First-principles data

At the r2SCAN level, YUC2 in R-3m, #166 shows an average QTAIM atomic volume of Y of 14.3 Å^3, an average QTAIM atomic volume of U of 17.5 Å^3 and an average QTAIM atomic volume of C of 16.4 Å^3.
At the HSE06 level, Rb4Mg3H10 in Cmce shows a calculated smallest direct gap of 4.59 eV and a calculated E_g (with SOC) of 4.47 eV.
According to r²SCAN+U, Ca2TaMoO6 in P2_1/c, #14 has a rigidity modulus of 89.1 GPa, a Young's modulus E of 228 GPa, a Poisson's ratio σ of 0.28, a volumetric mass density of 6.14 g cm⁻³, a B of 174 GPa and an A^U of 0.37.
At the r²SCAN+rVV10 shifted to the HSE06 gap level, SnGe2Br6 in P-3m1 shows a calculated absorption onset relative to the band gap of 0.59 eV, a direct absorption edge (α = 10 μm⁻¹) of 3.69 eV, an α_direct at λ = 589 nm of 0.00 per μm and a theoretical maximum power conversion efficiency of a 0.5 μm thick solar cell from direct absorption of 5.5 %.
According to r²SCAN+rVV10, K2MnGeTe4 in I-42m, #121 has a mean atomic spin moment of manganese including its induced spin density of 5 μB.
According to r2SCAN, Mg4IrPtAl2 in P-6m2 has a ΔE_f of -0.66 eV per atom.
At the r²SCAN+rVV10 level, Cu3MnTe4 in P-43m, #215 shows a minimum Cu–Te interatomic distance of 2.56 angstrom and a minimum Mn–Te interatomic distance of 2.68 angstrom.
At the r2SCAN level, Co2NiPt8 in C2/m, #12 shows a plasma energy ħω_p of 3.86 eV, an rms electron group velocity at E_F of 2.98 ×10⁵ m/s, a ρ_0λ product of 11.8 ×10⁻¹⁶ Ω m², a lowest free-carrier plasma energy of 3.48 eV, a maximum plasma frequency of 4.09 eV and a ρ_0λ along the best axis of 10.2 ×10⁻¹⁶ Ω m².
At the r²SCAN shifted to the HSE06 gap level, B-type AlP3O9 in P2_1/c, #14 shows a n(0) of 1.50, an electronic dielectric constant of 2.24, a refractive index at 589 nm of 1.50, a birefringence in the long-wavelength limit of 0.009, a refractive-index anisotropy at 589 nm of 0.009 and a ν_d of 89. In the lab, AlP3O9 (amorphous) shows a refractive index of 1.531 (at 546.1 nm).
According to r2SCAN, Nb2FeSi2 in Immm has an elastic tensor component C11 of 287 GPa, an elastic tensor component C12 of 141 GPa, an elastic tensor component C13 of 129 GPa, an elastic tensor component C22 of 321 GPa, an elastic tensor component C23 of 130 GPa and an elastic tensor component C33 of 401 GPa.
At the r2SCAN level, Co2Cu in P-3m1 shows a nearest-neighbour Co–Co distance of 2.42 angstrom and a nearest-neighbour Cu–Cu distance of 2.48 angstrom.
At the r2SCAN level, NbFe4Sn in F-43m, #216 shows a D(E_F) of 0.22 per eV per atom.
At the r2SCAN level, YAg2InS4 in Imma, #74 shows a calculated VBM–CBM gap of 0.51 eV.
At the r2SCAN level, BaNiGe3 in Cmcm shows a ΔE_f of -0.44 eV per atom.
At the r2SCAN level, ordered SnAs0.8P0.2 in I4/mmm, #139 shows an incompressibility of 74 GPa.
At the r²SCAN+rVV10 level, RbPdVS4 in I4/mcm, #140 shows a ⟨q_Bader⟩(Rb) of 0.84 e, a ⟨q_Bader⟩(Pd) of 0.33 e, a ⟨q_Bader⟩(V) of 1.58 e and a ⟨q_Bader⟩(S) of -0.69 e.
At the r²SCAN+rVV10 level, ordered Mg0.25Zn0.75Te in I-42m, #121 shows an energy separation between the two highest valence bands of 0.00 eV.
According to r²SCAN+U, SrCoPoO5 in C2/c has a ΔE_f of -1.62 eV per atom.
According to r2SCAN, DyRu4B4 in I4_1/acd, #142 has an incompressibility of 259 GPa.
At the r²SCAN+rVV10 level, LaBi2Sb in P4/mmm, #123 shows a CIE L* of 86, an a* value of 1, a CIE 1976 b* coordinate of 4 and a chroma C* of 4.
According to r2SCAN, Sr2Ni3PtSb4 in P-4m2, #115 has a D(E_F) of 0.55 per eV per atom.
At the r²SCAN+U level, Cr3Am(BO3)4 in C2, #5 shows a conduction-band effective mass of 45.00 m_e.
At the r2SCAN level, La2CuAl7 in P4mm, #99 shows a reflectance at 450 nm of 59 %, a reflectance at 550 nm of 60 %, a reflectance at 633 nm of 61 % and a reflectance at 650 nm of 61 %.
According to r2SCAN, Fe4AlGe in Pmc2_1, #26 has an elastic tensor component C44 of 40.2 GPa, an elastic tensor component C55 of 61.2 GPa and an elastic tensor component C66 of 76.3 GPa.
According to r2SCAN, Sc3Fe2Ge4 in P-1, #2 has an elastic tensor component C44 of 53.5 GPa, an elastic tensor component C55 of 60.9 GPa, an elastic tensor component C66 of 84.9 GPa, an elastic tensor component C14 of 7.0 GPa, an elastic tensor component C15 of 0.8 GPa and an elastic tensor component C16 of -6.2 GPa.
According to r2SCAN, CoPdCu in P4/nmm has an electric field gradient (EFG) V_zz at cobalt nuclei of 0.48 ×10²¹ V/m², an asymmetry parameter η of the Co EFG tensor of 0.00, an absolute value of the nuclear quadrupole coupling constant of cobalt of 4.83 MHz, a highest ν_NQR(Co) of 1.03 MHz, an electric field gradient (EFG) V_zz at palladium nuclei of -0.01 ×10²¹ V/m² and an electric field gradient (EFG) V_zz at copper nuclei of -0.49 ×10²¹ V/m².
According to r2SCAN, MgIr4ZnGa2 in P4/mmm has a volume-specific absorption cross-section σ_abs/V of a small sphere in H₂O (400–700 nm) of 17 μm²/μm³ and a volume-specific absorption cross-section σ_abs/V of a small sphere in H₂O (700–1350 nm) of 9.7 μm²/μm³.
According to r2SCAN, Y2Ti2O5Se2 in I4/mmm, #139 has an average QTAIM atomic volume of Y of 13.1 Å^3, an average QTAIM atomic volume of Ti of 7.4 Å^3, an average QTAIM atomic volume of O of 14.7 Å^3 and an average QTAIM atomic volume of Se of 28.4 Å^3.
At the r2SCAN level, Hf4CO in P21/c shows a volume per atom of 15.7 Å^3/atom.
At the r²SCAN+rVV10 shifted to the HSE06 gap level, Sr2HfTe4 in Pbam, #55 shows a calculated absorption onset relative to the band gap of 0.42 eV, a direct absorption edge (α = 10 μm⁻¹) of 2.38 eV, an α_direct at λ = 589 nm of 5.5 per μm and a theoretical maximum power conversion efficiency of a 0.5 μm thick solar cell from direct absorption of 21.2 %.
According to r2SCAN, ZrTi2NiIr2Al3 in Amm2 has a minimum Ni–Al interatomic distance of 2.39 angstrom, a minimum Ir–Al interatomic distance of 2.60 angstrom, a minimum Ti–Ir interatomic distance of 2.65 angstrom and a minimum Zr–Ir interatomic distance of 2.76 angstrom.
According to r²SCAN+rVV10, Fr2LiAs in Cmcm, #63 has a m_e* along a of 0.15 m_e, a m_e*[010] of 0.16 m_e and an electron mass parallel to the c-axis of 0.16 m_e.